Relaxed structures from a DFT study of Zr on Al's site at the 1/2⟨110⟩ 60° dislocation in Al (Fm-3m)

They can include metastable forms and reference structures, such as a clean host or a free molecule. Learned potentials proposed many of the starting structures, and made any amorphous part.

The defect in the dipole's cell (Al629Zr), relaxed in PBEsol with the first 426 atoms held:
630
Lattice="43.3893 0 -0.7098 1.2841 27.7781 0.7352 0 0 8.5178" pbc="T T T"
Al 42.283 10.453 -0.291
Al 39.009 12.646 -0.262
Al 40.767 8.048 -0.192
Al 37.442 10.248 -0.186
Al 34.174 12.468 -0.155
Al 39.254 5.678 -0.104
Al 26.018 7.792 -0.125
Al 30.944 7.769 -0.119
Al 21.109 7.94 -0.125
Al 35.867 7.873 -0.133
Al 27.684 10.086 -0.096
Al 32.569 10.109 -0.125
Al 22.811 10.21 -0.08
Al 29.326 12.398 -0.084
Al 41.154 1.187 -0.003
Al 42.734 3.523 -0.03
Al 24.48 12.485 -0.044
Al 2.209 8.272 0.344
Al 3.698 10.674 0.251
Al 0.896 5.864 0.652
Al 2.873 1.386 0.794
Al 4.491 3.717 0.83
Al 44.328 24.488 0.819
Al 42.745 22.14 0.854
Al 8.019 1.49 0.991
Al 42.991 15.171 1.014
Al 18.273 1.177 1.109
Al 13.153 1.408 1.09
Al 9.747 3.768 1.118
Al 6.125 5.994 1.135
Al 41.42 12.756 1.096
Al 20.053 3.373 1.179
Al 14.944 3.61 1.175
Al 21.814 5.596 1.242
Al 43.195 8.152 1.166
Al 39.868 10.345 1.187
Al 36.594 12.546 1.214
Al 36.758 5.592 1.316
Al 16.768 5.804 1.251
Al 41.759 5.77 1.322
Al 11.492 6.012 1.274
Al 28.48 7.762 1.299
Al 33.406 7.808 1.298
Al 23.559 7.853 1.292
Al 18.676 8.045 1.302
Al 38.322 7.954 1.264
Al 13.914 8.303 1.338
Al 25.244 10.131 1.331
Al 30.127 10.079 1.312
Al 35.008 10.167 1.269
Al 31.75 12.417 1.305
Al 40.196 3.424 1.367
Al 9.278 8.399 1.398
Al 20.391 10.314 1.353
Al 15.6 10.571 1.396
Al 26.9 12.42 1.358
Al 22.07 12.585 1.393
Al 17.28 12.84 1.433
Al 23.725 14.857 1.426
Al 10.841 10.766 1.463
Al 12.485 13.056 1.479
Al 18.94 15.113 1.468
Al 14.131 15.335 1.505
Al 9.285 15.421 1.545
Al 20.624 17.385 1.509
Al 15.8 17.611 1.541
Al 2.543 26.828 1.519
Al 4.59 8.361 1.597
Al 6.091 10.733 1.584
Al 7.673 13.087 1.55
Al 4.438 15.35 1.617
Al 1.169 17.57 1.647
Al 6.042 17.709 1.586
Al 10.927 17.733 1.557
Al 2.744 19.945 1.594
Al 17.502 19.881 1.586
Al 12.593 20.028 1.586
Al 7.667 20.05 1.58
Al 19.306 22.127 1.638
Al 4.342 22.299 1.57
Al 14.298 22.302 1.631
Al 9.317 22.37 1.6
Al 5.97 24.639 1.578
Al 7.621 26.969 1.622
Al 2.851 12.971 1.67
Al 16.026 24.549 1.694
Al 10.992 24.67 1.651
Al 12.698 26.944 1.728
Al 1.298 10.569 1.763
Al 17.784 26.762 1.766
Al 1.9 3.621 2.147
Al 0.314 1.288 2.159
Al 3.465 5.945 2.217
Al 43.389 26.731 2.198
Al 5.437 1.463 2.298
Al 43.678 19.864 2.326
Al 7.12 3.751 2.441
Al 43.83 12.869 2.449
Al 42.132 17.473 2.403
Al 15.714 1.298 2.523
Al 10.59 1.477 2.476
Al 42.283 10.453 2.548
Al 40.58 15.061 2.495
Al 17.508 3.488 2.596
Al 12.357 3.721 2.583
Al 40.767 8.048 2.648
Al 39.009 12.646 2.577
Al 19.304 5.694 2.663
Al 39.254 5.678 2.736
Al 14.176 5.92 2.684
Al 8.78 6.023 2.666
Al 26.018 7.792 2.714
Al 30.943 7.769 2.72
Al 21.109 7.94 2.714
Al 35.867 7.873 2.706
Al 16.274 8.166 2.736
Al 27.684 10.086 2.743
Al 32.569 10.109 2.714
Al 37.442 10.248 2.653
Al 34.174 12.468 2.684
Al 41.154 1.187 2.837
Al 42.734 3.523 2.809
Al 11.592 8.408 2.785
Al 22.811 10.21 2.76
Al 17.988 10.436 2.791
Al 13.221 10.698 2.846
Al 29.326 12.398 2.756
Al 24.48 12.485 2.796
Al 19.672 12.708 2.832
Al 6.946 8.365 2.88
Al 8.466 10.761 2.934
Al 14.886 12.964 2.875
Al 10.078 13.096 2.929
Al 21.332 14.981 2.868
Al 16.541 15.235 2.907
Al 11.711 15.399 2.942
Al 18.22 17.507 2.947
Al 5.264 13.044 3.023
Al 6.861 15.402 2.995
Al 3.602 17.651 3.031
Al 8.484 17.739 2.988
Al 13.367 17.689 2.969
Al 19.935 19.776 2.998
Al 5.204 20.01 3.003
Al 15.051 19.967 3.008
Al 10.131 20.057 3.002
Al 1.852 22.226 2.984
Al 6.83 22.35 3.002
Al 11.806 22.353 3.037
Al 3.457 24.572 2.968
Al 8.481 24.676 3.034
Al 5.082 26.911 2.983
Al 3.698 10.674 3.091
Al 2.017 15.271 3.087
Al 16.796 22.224 3.058
Al 18.557 24.448 3.121
Al 13.506 24.626 3.097
Al 10.161 26.978 3.105
Al 2.209 8.272 3.184
Al 20.337 26.644 3.191
Al 15.237 26.868 3.173
Al 0.896 5.864 3.491
Al 2.873 1.386 3.633
Al 4.491 3.717 3.669
Al 42.745 22.14 3.694
Al 44.328 24.488 3.658
Al 8.019 1.49 3.83
Al 18.273 1.177 3.948
Al 13.153 1.408 3.929
Al 41.42 12.756 3.935
Al 42.991 15.171 3.853
Al 20.053 3.373 4.018
Al 14.944 3.61 4.014
Al 9.747 3.768 3.958
Al 6.125 5.994 3.974
Al 43.195 8.152 4.005
Al 39.868 10.345 4.027
Al 21.814 5.596 4.082
Al 16.768 5.804 4.09
Al 11.492 6.012 4.114
Al 28.48 7.762 4.138
Al 33.406 7.808 4.137
Al 23.559 7.853 4.131
Al 18.676 8.045 4.142
Al 38.322 7.954 4.104
Al 35.008 10.167 4.108
Al 31.75 12.417 4.145
Al 36.594 12.546 4.053
Al 40.196 3.424 4.206
Al 36.758 5.592 4.155
Al 41.759 5.77 4.161
Al 13.914 8.303 4.177
Al 9.278 8.399 4.238
Al 25.244 10.131 4.17
Al 30.127 10.079 4.152
Al 20.391 10.314 4.192
Al 15.6 10.571 4.235
Al 26.9 12.42 4.197
Al 22.07 12.585 4.233
Al 10.841 10.766 4.302
Al 17.28 12.84 4.272
Al 12.485 13.056 4.318
Al 23.725 14.857 4.265
Al 18.94 15.113 4.308
Al 14.131 15.335 4.344
Al 20.624 17.385 4.349
Al 4.59 8.361 4.436
Al 6.091 10.733 4.423
Al 7.673 13.087 4.389
Al 9.285 15.421 4.384
Al 15.8 17.611 4.38
Al 6.042 17.709 4.425
Al 10.927 17.733 4.397
Al 2.744 19.945 4.433
Al 17.502 19.881 4.426
Al 12.593 20.028 4.425
Al 7.667 20.05 4.419
Al 4.342 22.299 4.409
Al 9.317 22.37 4.44
Al 5.97 24.639 4.417
Al 2.543 26.828 4.358
Al 2.851 12.971 4.509
Al 4.438 15.35 4.456
Al 1.169 17.57 4.487
Al 19.306 22.127 4.477
Al 14.298 22.302 4.47
Al 16.026 24.549 4.533
Al 10.992 24.67 4.49
Al 7.621 26.969 4.461
Al 1.298 10.569 4.602
Al 17.784 26.762 4.605
Al 12.698 26.944 4.567
Al 0.314 1.288 4.998
Al 1.9 3.621 4.986
Al 43.389 26.731 5.037
Al 5.437 1.463 5.137
Al 3.465 5.945 5.056
Al 42.132 17.473 5.243
Al 43.678 19.864 5.165
Al 10.59 1.477 5.316
Al 7.12 3.751 5.281
Al 43.83 12.869 5.289
Al 40.58 15.061 5.334
Al 15.714 1.298 5.362
Al 17.508 3.488 5.436
Al 12.357 3.721 5.422
Al 42.283 10.453 5.387
Al 39.009 12.646 5.417
Al 19.304 5.694 5.502
Al 14.176 5.92 5.523
Al 8.78 6.023 5.506
Al 35.867 7.873 5.545
Al 40.767 8.048 5.487
Al 37.442 10.248 5.493
Al 34.174 12.468 5.523
Al 42.734 3.523 5.648
Al 39.254 5.678 5.575
Al 26.018 7.792 5.553
Al 30.944 7.769 5.56
Al 21.109 7.94 5.553
Al 16.274 8.166 5.576
Al 11.592 8.408 5.624
Al 27.684 10.086 5.582
Al 32.569 10.109 5.554
Al 22.811 10.21 5.599
Al 17.988 10.436 5.63
Al 29.326 12.398 5.595
Al 24.48 12.485 5.635
Al 41.154 1.187 5.676
Al 6.946 8.365 5.72
Al 13.221 10.698 5.685
Al 19.672 12.708 5.671
Al 14.886 12.964 5.714
Al 21.332 14.981 5.707
Al 16.541 15.235 5.746
Al 8.466 10.761 5.773
Al 10.078 13.096 5.768
Al 6.861 15.402 5.835
Al 11.711 15.399 5.781
Al 18.22 17.507 5.787
Al 8.484 17.739 5.827
Al 13.367 17.689 5.809
Al 19.935 19.776 5.837
Al 5.204 20.01 5.842
Al 15.051 19.967 5.847
Al 10.131 20.057 5.841
Al 1.852 22.226 5.823
Al 6.83 22.35 5.841
Al 3.457 24.572 5.807
Al 5.082 26.911 5.823
Al 3.698 10.674 5.93
Al 5.264 13.044 5.863
Al 2.017 15.271 5.926
Al 3.602 17.651 5.871
Al 16.796 22.224 5.897
Al 11.806 22.353 5.877
Al 13.506 24.626 5.936
Al 8.481 24.676 5.873
Al 10.161 26.978 5.945
Al 2.209 8.272 6.023
Al 18.557 24.448 5.96
Al 20.337 26.644 6.031
Al 15.237 26.868 6.012
Al 0.896 5.864 6.33
Al 2.873 1.386 6.472
Al 4.491 3.717 6.508
Al 42.745 22.14 6.533
Al 44.328 24.488 6.497
Al 8.019 1.49 6.669
Al 42.991 15.171 6.692
Al 18.273 1.177 6.787
Al 13.153 1.408 6.769
Al 9.747 3.768 6.797
Al 6.125 5.994 6.814
Al 43.195 8.152 6.845
Al 41.42 12.756 6.775
Al 20.053 3.373 6.858
Al 14.944 3.61 6.853
Al 21.814 5.596 6.921
Al 16.768 5.804 6.929
Al 38.322 7.954 6.943
Al 35.008 10.167 6.948
Al 39.868 10.345 6.866
Al 36.594 12.546 6.893
Al 40.196 3.424 7.046
Al 36.758 5.592 6.995
Al 41.759 5.77 7
Al 11.493 6.012 6.953
Al 28.48 7.762 6.977
Al 33.406 7.808 6.976
Al 23.559 7.853 6.971
Al 18.676 8.045 6.981
Al 13.914 8.303 7.016
Al 25.244 10.131 7.01
Al 30.127 10.079 6.991
Al 20.391 10.314 7.032
Al 26.9 12.42 7.037
Al 31.75 12.417 6.984
Al 9.278 8.399 7.077
Al 15.6 10.571 7.074
Al 10.841 10.766 7.142
Al 22.07 12.585 7.072
Al 17.28 12.84 7.112
Al 23.725 14.857 7.105
Al 18.94 15.113 7.147
Al 7.673 13.087 7.228
Al 12.485 13.056 7.157
Al 14.131 15.335 7.183
Al 9.285 15.421 7.223
Al 20.624 17.385 7.188
Al 15.8 17.611 7.219
Al 10.927 17.733 7.236
Al 4.342 22.299 7.248
Al 2.543 26.828 7.197
Al 4.59 8.361 7.275
Al 6.091 10.733 7.262
Al 2.851 12.971 7.348
Al 4.438 15.35 7.295
Al 1.169 17.57 7.326
Al 6.042 17.709 7.265
Al 2.744 19.945 7.273
Al 17.502 19.881 7.265
Al 12.593 20.028 7.264
Al 7.667 20.05 7.258
Al 19.306 22.127 7.316
Al 14.298 22.302 7.31
Al 9.317 22.37 7.279
Al 5.97 24.639 7.256
Al 10.992 24.67 7.33
Al 7.621 26.969 7.301
Al 1.298 10.569 7.442
Al 16.026 24.549 7.372
Al 17.784 26.762 7.445
Al 12.698 26.944 7.406
Al 0.314 1.288 7.838
Al 1.9 3.621 7.826
Al 3.465 5.945 7.895
Al 43.389 26.731 7.876
Al 5.437 1.463 7.977
Al 43.678 19.864 8.005
Al 7.12 3.751 8.12
Al 43.83 12.869 8.128
Al 42.132 17.473 8.082
Al 15.714 1.298 8.202
Al 10.59 1.477 8.155
Al 40.58 15.061 8.174
Al 17.508 3.488 8.275
Al 12.357 3.721 8.262
Al 19.304 5.694 8.341
Al 8.78 6.023 8.345
Al 14.176 5.92 8.362
Al 16.274 8.166 8.415
Al 11.592 8.408 8.464
Al 17.988 10.436 8.47
Al 13.221 10.698 8.524
Al 19.672 12.708 8.511
Al 21.332 14.981 8.546
Al 6.946 8.365 8.559
Al 8.466 10.761 8.613
Al 14.886 12.964 8.553
Al 10.078 13.096 8.607
Al 16.541 15.235 8.586
Al 11.711 15.399 8.621
Al 18.22 17.507 8.626
Al 13.367 17.689 8.648
Al 3.457 24.572 8.647
Al 5.264 13.044 8.702
Al 6.861 15.402 8.674
Al 3.602 17.651 8.71
Al 8.484 17.739 8.667
Al 19.935 19.776 8.677
Al 5.204 20.01 8.681
Al 15.051 19.967 8.687
Al 10.131 20.057 8.68
Al 1.852 22.226 8.663
Al 16.796 22.224 8.737
Al 6.83 22.35 8.681
Al 11.806 22.353 8.716
Al 8.481 24.676 8.713
Al 5.082 26.911 8.662
Al 2.017 15.271 8.766
Al 18.557 24.448 8.8
Al 13.506 24.626 8.776
Al 10.161 26.978 8.784
Al 20.337 26.644 8.87
Al 15.237 26.868 8.852
Al 25.896 0.888 -0.254
Al 20.823 1.059 -0.302
Al 27.621 3.145 -0.177
Al 22.582 3.274 -0.231
Al 24.313 5.518 -0.168
Al 30.993 0.849 -0.138
Al 36.075 0.991 -0.056
Al 32.64 3.184 -0.113
Al 37.673 3.329 -0.068
Al 29.292 5.447 -0.135
Al 34.265 5.521 -0.107
Al 30.937 14.732 -0.093
Al 26.127 14.765 -0.02
Al 29.33 19.425 0.059
Al 27.131 21.807 0.189
Al 23.666 24.208 0.284
Al 28.799 24.085 0.358
Al 25.442 26.424 0.376
Al 32.668 21.757 0.472
Al 30.58 26.322 0.532
Al 34.106 24.114 0.643
Al 35.72 26.432 0.681
Al 37.735 21.957 0.837
Al 39.272 24.301 0.785
Al 40.85 26.634 0.754
Al 41.232 19.771 0.944
Al 39.716 17.366 1.043
Al 23.369 0.957 1.135
Al 38.172 14.949 1.14
Al 36.395 19.557 1.111
Al 28.452 0.835 1.22
Al 25.106 3.195 1.211
Al 34.916 17.135 1.201
Al 33.55 0.931 1.331
Al 30.127 3.143 1.275
Al 35.16 3.252 1.332
Al 26.806 5.467 1.266
Al 31.777 5.469 1.3
Al 33.349 14.766 1.274
Al 38.614 1.088 1.395
Al 28.532 14.719 1.367
Al 30.142 17.055 1.358
Al 31.665 19.431 1.404
Al 25.388 17.122 1.452
Al 27.012 19.412 1.507
Al 29.99 21.86 1.475
Al 22.335 19.654 1.562
Al 24.427 21.899 1.611
Al 26.231 24.104 1.723
Al 21.104 24.333 1.702
Al 28.017 26.348 1.846
Al 22.895 26.522 1.781
Al 31.571 24.103 1.995
Al 33.216 26.404 2.046
Al 35.155 21.891 2.122
Al 38.304 26.535 2.147
Al 36.727 24.204 2.179
Al 41.804 24.394 2.225
Al 40.246 22.049 2.277
Al 38.8 19.67 2.42
Al 20.823 1.059 2.536
Al 37.314 17.252 2.534
Al 25.919 0.876 2.584
Al 22.583 3.273 2.608
Al 35.762 14.846 2.628
Al 31.009 0.877 2.703
Al 27.619 3.15 2.663
Al 32.645 3.191 2.731
Al 29.295 5.45 2.704
Al 24.31 5.52 2.67
Al 34.267 5.52 2.731
Al 30.937 14.727 2.747
Al 32.521 17.07 2.708
Al 34.022 19.447 2.691
Al 36.076 0.997 2.787
Al 37.674 3.331 2.773
Al 26.127 14.764 2.818
Al 27.771 17.061 2.834
Al 23.01 17.25 2.902
Al 29.33 19.455 2.862
Al 24.697 19.521 2.96
Al 27.124 21.813 3.01
Al 21.845 22.02 3.049
Al 23.666 24.212 3.127
Al 28.874 24.054 3.194
Al 25.457 26.417 3.213
Al 32.539 21.811 3.28
Al 30.638 26.341 3.372
Al 34.137 24.14 3.487
Al 35.761 26.452 3.524
Al 39.266 24.297 3.627
Al 40.843 26.63 3.595
Al 37.721 21.955 3.672
Al 41.234 19.768 3.782
Al 39.72 17.366 3.881
Al 23.371 0.956 3.97
Al 25.105 3.198 4.045
Al 38.174 14.95 3.979
Al 34.915 17.14 4.039
Al 36.399 19.55 3.951
Al 28.454 0.84 4.058
Al 30.126 3.146 4.119
Al 26.805 5.467 4.106
Al 31.777 5.47 4.142
Al 33.348 14.768 4.112
Al 33.54 0.924 4.171
Al 38.615 1.088 4.235
Al 35.157 3.25 4.178
Al 28.532 14.723 4.206
Al 30.14 17.054 4.191
Al 31.658 19.433 4.244
Al 25.388 17.125 4.29
Al 27.019 19.419 4.349
Al 22.337 19.655 4.4
Al 29.801 21.771 4.352
Al 24.432 21.899 4.452
Al 21.101 24.333 4.544
Al 26.247 24.103 4.554
Al 22.894 26.522 4.617
Al 28.039 26.336 4.682
Al 31.516 24.042 4.76
Al 35.146 21.88 4.947
Al 33.188 26.37 4.875
Al 36.724 24.198 5.02
Al 38.302 26.533 4.992
Al 40.245 22.05 5.11
Al 41.803 24.394 5.065
Al 38.807 19.665 5.257
Al 25.898 0.89 5.415
Al 20.824 1.059 5.375
Al 22.581 3.275 5.446
Al 37.314 17.246 5.368
Al 30.995 0.849 5.536
Al 27.622 3.147 5.499
Al 29.293 5.448 5.546
Al 24.313 5.518 5.51
Al 35.763 14.842 5.467
Al 32.521 17.075 5.544
Al 34.022 19.445 5.525
Al 36.069 0.988 5.629
Al 32.64 3.184 5.574
Al 37.672 3.327 5.612
Al 34.267 5.521 5.572
Al 30.938 14.731 5.585
Al 26.126 14.764 5.658
Al 27.765 17.047 5.67
Al 23.012 17.25 5.743
Al 29.333 19.401 5.711
Al 24.692 19.517 5.798
Al 27.124 21.82 5.86
Al 21.841 22.014 5.89
Al 28.895 24.059 6.031
Al 23.661 24.207 5.968
Al 25.448 26.419 6.049
Al 32.525 21.771 6.089
Al 30.604 26.323 6.201
Al 34.111 24.085 6.33
Al 35.708 26.425 6.36
Al 40.848 26.633 6.436
Al 37.742 21.948 6.506
Al 39.269 24.301 6.467
Al 41.233 19.77 6.622
Al 39.717 17.364 6.72
Al 23.359 0.964 6.811
Al 38.171 14.951 6.82
Al 36.415 19.533 6.78
Al 28.44 0.832 6.895
Al 25.102 3.197 6.887
Al 26.806 5.467 6.945
Al 34.913 17.13 6.874
Al 33.532 0.91 7.009
Al 30.127 3.132 6.955
Al 35.155 3.247 7.013
Al 31.777 5.467 6.981
Al 28.531 14.717 7.045
Al 33.347 14.771 6.951
Al 30.134 17.045 7.037
Al 38.613 1.084 7.073
Al 25.389 17.125 7.132
Al 31.655 19.382 7.082
Al 27.015 19.409 7.184
Al 22.334 19.654 7.239
Al 29.721 21.72 7.207
Al 24.476 21.908 7.293
Al 26.278 24.117 7.396
Al 21.1 24.334 7.383
Al 27.986 26.377 7.51
Al 22.897 26.522 7.459
Zr 31.458 23.95 7.648
Al 33.14 26.351 7.71
Al 35.239 21.84 7.805
Al 38.278 26.523 7.827
Al 36.692 24.194 7.851
Al 41.807 24.394 7.904
Al 40.242 22.051 7.951
Al 38.81 19.663 8.1
Al 37.309 17.253 8.211
Al 35.763 14.843 8.306
Al 34.026 19.433 8.348
Al 32.522 17.07 8.393
Al 27.768 17.049 8.511
Al 23.011 17.249 8.582
Al 24.69 19.516 8.636
Al 21.842 22.015 8.725
